Calculated properties

Task: estimate the HSE06 result for Ge_Ag in Ag2O3 (silver(III) oxide) (Fdd2) (1/12 substitution).
Answer: theoretical largest gap near E_F 1.537 eV and theoretical energy separation between the highest filled and lowest empty states 0.000 eV

Task: estimate the HSE06 result for LuYN2 (P-3m1).
Answer: theoretical largest gap near E_F 0.991 eV and theoretical energy separation between the highest filled and lowest empty states 0.991 eV